Calculated properties

According to r2SCAN, LaIrF7 (P21/c) has a formation enthalpy of -2.91 eV atom⁻¹.

At the r2SCAN level, Al$_{2}$FeNiRh$_{2}$Ti$_{2}$ (P$\bar{4}$m2, #115) shows a formation enthalpy of -0.78 eV atom⁻¹.

At the HSE06 level, CoIr$_{3}$K$_{4}$S$_{8}$ (R$\bar{3}$m, #166) shows a theoretical energy gap of 1.94 eV.

According to r2SCAN, CaInNi (Pnma, #62) has a formation enthalpy of -0.33 eV atom⁻¹.

At the r2SCAN level, Pt$_{9}$RhY$_{2}$ (P4/mmm, #123) shows a μ_Rh of 1.12 Bohr magnetons.

At the r2SCAN level, ScMgPtCu (F-43m) shows a Re(ε) at 633 nm of -6.7 and an absorptive part ε$_{2}$ of the complex permittivity for 633 nm light of 5.4.

At the HSE06 level, Ag3Bi3TiS8 (R-3m) shows a theoretical energy gap of 1.24 eV.

At the r2SCAN level, Hf$_{3}$Ni (Pm$\bar{3}$n, #223) shows a Bader volume averaged over Hf sites of 18.0 Å3 and a Bader volume averaged over Ni sites of 21.1 Å3.

According to r2SCAN+rVV10, Sn3GeSe4 (Pmn21) has a nearest-neighbour bond length d(Ge–Se) of 2.58 Å and a nearest-neighbour bond length d(Sn–Se) of 2.84 Å.

At the r2SCAN level, Ti2Co3Zn (P4/mmm) shows an atomic volume of 12.7 Å^3/atom.

At the r2SCAN+rVV10 shifted to the HSE06 gap level, Br$_{2}$CuS$_{6}$ (P$\bar{1}$, #2) shows a theoretical excess of the optical onset over the energy gap of 0.05 eV, a direct optical absorption onset E$_{onset}$ at 10 μm⁻¹ of 1.77 eV, a coefficient of direct absorption for 589 nm light of 2.8 per μm and a photovoltaic efficiency limit of a 0.5 μm film from direct optical transitions of 28.9 %.

According to HSE06, ErHPo (P-6m2) (remark: 4f levels left out) has a theoretical direct gap E$_{g}$^dir of 2.20 eV, a theoretical band gap including spin-orbit coupling of 1.51 eV and a theoretical direct gap E$_{g}$,dir with spin-orbit coupling included of 1.65 eV.

According to r2SCAN+rVV10, AsIrLa$_{4}$Se$_{2}$ (P2/m, #10) has an As 4s electron count per atom (filled states) of 1.5, an As 4s-band center vs. E$_{F}$ (occupied states) of -10.47 eV, an As 4p electron count per atom (filled states) of 3.8, an As 4p-band center vs. E$_{F}$ (occupied states) of -2.45 eV, a Se 4p electron count per atom (filled states) of 4.6 and a Se 4p-band center vs. E$_{F}$ (occupied states) of -3.92 eV.

At the r2SCAN level, Ag$_{4}$S$_{4}$Sb (Cmcm, #63) shows an atomic volume of 23.0 Å^3/atom.

At the r2SCAN level, MgFeP (P4/nmm) shows an EFG V$_{zz}$ (P) of 0.55 ×10²¹ V/m² and an EFG asymmetry (P) of 0.00.

At the r2SCAN+rVV10 level, TaWSe4 (Pm) shows a mean net atomic charge of Ta from Bader analysis of 1.65 e, a mean net atomic charge of W from Bader analysis of 1.16 e and a mean net atomic charge of Se from Bader analysis of -0.70 e.